At the mBEEF level, SrPb2Te2Se (space group C2) (remark: doubtful: it includes the strain energy of another functional's geometry) shows an energy of mixing from SrPb2Te3 and SrPb2Se3 in the Immm structure of 13.06 meV/atom.

According to r2SCAN, Vac_H⁰ in CrNaK2H6 (space group Fm-3m) (30-atom simulation cell, with respect to the elemental phases) has a formation energy of 1.0 eV.

At the HSE06 level, a (110) surface slab of SnCaSr (≈11 Å thick, Ca → Pb substitution at the outermost Ca sites) shows an electron affinity of 3.5 eV.

At the LDA level, MgLaCu (space group P-62m) shows a density of states within about 0.2 eV of the Fermi level of 0.929 states/eV per atom.

At the r2SCAN level, a neutral Ti-on-Al antisite (5-fold site) in Ti2CoCu3Al2 (space group Pm) (32-atom cell, from the pure elements) shows a formation energy of 0.2 eV.

According to HSE06, FeGa3Ba8Se4 (space group Cm) has a largest spin moment on one atom of 3.135 μB.

At the PET-OMat-S (machine-learned potential) level, Ga2LaSiGe (space group P3m1) shows an energy of mixing from LaGa2Ge2 and LaGa2Si2 in the P-3m1 structure of -0.516 meV/atom.

According to HSEsol, a (001) surface slab of sodium antimony disulfide (NaSbS2) (≈11 Å thick, Na → Tl substitution at the outermost Na sites) has a computed smallest direct gap of 0.645 eV.

At the PBEsol level, Ag2Te2Se (space group C2/m) shows a shortest distance between two atoms of 2.722 Å.

At the HISS level, ZrCo2Si2 (space group I4/mmm) shows a computed band gap of 0.0 eV.

According to HSE06, C substituting for N (next to 3 Mo and 3 W) in WMo2CrN4 (space group P-6m2) (1 in 16) (remark: doubtful: the cells may differ in a second way, such as a distortion that only some of them made, so their differences needn't come from the stated change) has a density of states within about 0.4 eV of the Fermi level of 0.345 states/eV per atom.

At the vdW-DF2 level, Bi_Mn in In2MnS2Se2 (space group Cm) (site fraction 1/4) shows a density of states within about 0.4 eV of the Fermi level of 0.243 states/eV per atom, a spin polarisation near the Fermi level of -5.76 %, a net spin moment of the cell of 4.799 μB and a largest spin moment on one atom of 3.941 μB.

At the LDA level, a neutral P vacancy (site 1 of 2) in Ga3PAsSb (space group P1) (24-atom cell, from the pure elements) (remark: doubtful: it includes the strain energy of another functional's geometry) shows a formation energy of 3.1 eV.

According to LDA, Ni5Pd4 (space group I4/mmm) has a density of states within about 0.4 eV of the Fermi level of 1.570 states/eV per atom, a spin polarisation near the Fermi level of -51.30 % and a largest spin moment on one atom of 0.724 μB.

At the HSE06 level, Zn2PtCo(110) (space group Fm-3m) (film thickness 8.3 Å) (remark: doubtful: it includes the strain energy of another functional's geometry) shows a surface energy of -0.1 J/m².

According to HSE06, Zn3CoTi4(110) (space group P4/mmm) (film thickness 6.4 Å) has a density of states within about 0.2 eV of the Fermi level of 0.381 states/eV per atom, a spin polarisation near the Fermi level of -44.81 % and a largest spin moment on one atom of 1.895 μB.

According to HSE06, the (001) surface of Pd8GaGe2 (space group Immm) (5.8 Å film) has a work function of 5.0 eV.

At the PBEsol level, CdMg2S3(010) (space group Fdd2) (film thickness 18.1 Å) shows an electron affinity of 3.9 eV.

According to PBEsol, Ru_Nb in fergusonite yttrium niobate (space group C2/c) (site fraction 1/4) has a net spin moment of the cell of 1 μB and a largest spin moment on one atom of 0.613 μB.

According to MS-B86bl, CuCo4(0001) (space group R-3m) (film thickness 10.1 Å) has a density of states within about 0.2 eV of the Fermi level of 0.566 states/eV per atom, a spin polarisation near the Fermi level of -47.33 % and a largest spin moment on one atom of 1.797 μB.

According to EV93, Vac_Ag⁰ (next to 8 Ag, 1 Mg and 3 Y) in Ag6YMg (space group C2/m) (32-site supercell) has a density of states within about 0.4 eV of the Fermi level of 0.413 states/eV per atom.

At the PBEsol level, the (001) surface of K3WS4 (space group I-43m) (19.0 Å film) shows a surface energy of 0.2 J/m².

According to r2SCAN, F_O (site 4 of 7) in ZrNa2Ge2O7 (space group P-1) (site fraction 1/14) (remark: doubtful: differences from other cells or methods may come from unequal k-meshes, smearings or other settings) has a largest spin moment on one atom of 0.145 μB.

At the HSE06 level, a neutral P vacancy (next to 2 B) in AlB2P2As (space group Cmc21) (72-atom cell, from the pure elements) (remark: doubtful: it includes the strain energy of another functional's geometry) shows a formation energy of 3.0 eV.